Simulation summary

CuSbF6 (Fm-3m) by GGA-PBEsol → density of states N(E) averaged over approximately E_F ± 0.4 eV 0.306 states/eV per atom, spin polarization near the Fermi level -32.82 %, maximum site-projected spin moment 0.167 Bohr magnetons
Ta4B7P (P6/mmm), two widely spaced dopants by rSCAN → density of states N(E) averaged over approximately E_F ± 0.4 eV 0.325 states/eV per atom
InGa5TeSe5 (Cm), sheet, 1 layer by rVV10 → computed bandgap 1.4 eV
Ti2TaMo6 (C2/m) by MACE-MPA-0 (machine-learned potential) → volume 16 Å³ per atom
clinopyroxene MgGeO3, Ni on the Mg site (site 1 of 2), site fraction 1/8 by HSE06 hybrid DFT → a 9.622 angstrom, b lattice parameter 8.946 angstrom, cell length c 5.163 angstrom, average distance from the dopant site to its 6 nearest neighbors 2.084 angstrom, per-atom volume change ΔV/V_0 -0.211 %
Hf2Pt2AlSb (Fdd2), Y substituting for Hf, 1 in 8 by r2SCAN meta-GGA → a 8.904 angstrom, b lattice parameter 8.929 angstrom, cell length c 12.59 angstrom, average distance from the dopant site to its 10 nearest neighbors 3.032 angstrom, per-atom volume change ΔV/V_0 1.712 %
In5Bi(10-10) (R32), 9.9 Å thick by r2SCAN+SOC (remark: doubtful: the cells may differ in a second way, such as a distortion that only some of them made, so their differences needn't come from the stated change) → E_vac − E_F 3.9 eV
CaLaCo4 (F-43m), neutral Ca-on-La antisite, periodic cell with 24 atoms by PBEsol+DMFT → largest long-lived d-shell local moment in the paramagnetic state 0.693 Bohr magnetons, largest unscreened (instantaneous) d-shell local moment 1.560 Bohr magnetons
rock-salt AlP (Fm-3m) by r2SCAN meta-GGA (remark: doubtful) → density of states N(E) averaged over approximately E_F ± 0.4 eV 0.251 states/eV per atom
Mn2NiO8 (P-3), sheet, 3 ML by r2SCAN meta-GGA → CBM depth below vacuum 7.1 eV
HfZrS2Te2, neutral Zr vacancy in a sheet, 36-atom cell, from the pure elements by r2SCAN meta-GGA → formation energy E_f 7.0 eV
Ga2Mg5Bi (I4/mmm) by LAK (remark: doubtful: it includes the strain energy of another functional's geometry) → GaBi3–GaMg3 mixing energy (Pm-3m endmembers as reference) -9.356 meV/atom
Zr3TaSe8, neutral Se vacancy (site 3 of 4) in a sheet, periodic cell with 36 atoms by GFN1-xTB (tight binding) → density of states N(E) averaged over approximately E_F ± 0.4 eV 0.456 states/eV per atom
Na2AgPO4(100) (I-42m), 12.1 Å thick by r2SCAN meta-GGA → mean distance to the closest neighbouring atom 1.797 angstrom, film thickness measured between the outermost atomic centers 11.40 angstrom, minimum interatomic distance 1.525 angstrom
Sc2Rh5GaB2 (P4/mbm) by r2SCAN meta-GGA → density of states N(E) averaged over approximately E_F ± 0.4 eV 0.285 states/eV per atom
Ta2TiSi2C5 (P3m1), Ge on the C site (next to 4 Si), site fraction 1/15 by optB88-vdW (remark: doubtful: it includes the strain energy of another functional's geometry) → energy of substitution 1.3 eV
Cd4ZnS4Se(11-20) (R3m), 8.2 Å thick by HSE06 hybrid DFT → mean distance to the closest neighbouring atom 2.442 angstrom, film thickness measured between the outermost atomic centers 6.553 angstrom, minimum interatomic distance 2.267 angstrom
Ti4FeZn(110) (P4/mmm), 8.3 Å thick by SevenNet-l3i5 (machine-learned potential) → γ_surf 1.4 J/m²
BaZrN2(100) (P4/nmm), 6.2 Å thick by r2SCAN meta-GGA → CBM depth below vacuum 1.3 eV
Ba6Au2Al(100) (Fmmm), 5.7 Å thick by HISS (remark: doubtful: it includes the strain energy of another functional's geometry) → γ_surf 0.3 J/m²
SrZnGa (P6_3/mmc) by HISS+SOC → density of states N(E) averaged over approximately E_F ± 0.2 eV 0.655 states/eV per atom
RbBeI3 (C2/m), Te on the I site (3-fold site), site fraction 1/18 by HSE06 hybrid DFT → energy of substitution 1.7 eV
anti-ReO3-type Na3N, O on the N site, site fraction 1/8 by HSE06 hybrid DFT (remark: doubtful: it includes the strain energy of another functional's geometry) → energy of substitution -4.8 eV
CuGe2P3(010) (Cc), 5.7 Å thick by GAM (remark: doubtful: it includes the strain energy of another functional's geometry) → γ_surf 0.7 J/m²
MoIr2(100) (Pnma), 9.5 Å thick by HSE06 hybrid DFT → computed bandgap 0.0 eV
Rh2PdSi2 (P4/mbm) by GGA-PBEsol → elastic stiffness coefficient c33 414.0 GPa, elastic stiffness coefficient c44 72.80 GPa, Voigt-Reuss-Hill Poisson ratio ν_VRH 0.349, speed of sound (longitudinal, polycrystalline) 6.066 km/s, transverse acoustic velocity v_T in polycrystalline form 2.920 km/s, Debye characteristic temperature from elastic data 413.4 K
InGaAl2N4 (I-42m), neutral Ga-on-N antisite, periodic cell with 40 atoms by HSE06 hybrid DFT → computed widest band gap in the vicinity of the Fermi level 1.608 eV, computed energy gap between occupied and unoccupied states 1.214 eV
WMoGeSi3 (P4/mmm), Fe on the W site (next to 2 Ge and 8 Si), site fraction 1/8 by r2SCAN meta-GGA → a 3.231 angstrom, cell length c 15.80 angstrom, average distance from the dopant site to its 10 nearest neighbors 2.602 angstrom, per-atom volume change ΔV/V_0 -0.402 %
Tl2Cu2HfS4 (C2/m), (010) surface, 3.7 Å film by DFT-LDA → computed bandgap 0.9 eV
NiC2O4 (P2_1/c), neutral O vacancy (2-fold site), periodic cell with 28 atoms by GGA-PBEsol (remark: not the ground state) → total magnetic moment per cell 8 Bohr magnetons, maximum site-projected spin moment 1.599 Bohr magnetons
Mo2Ru5(10-11) (R-3m), 9.3 Å thick by PET-OMat-S (machine-learned potential) → γ_surf 2.6 J/m²
Rb2TiBr4I2 (C2/m), (010) surface, 7.5 Å film by HSE06 hybrid DFT → γ_surf 0.1 J/m²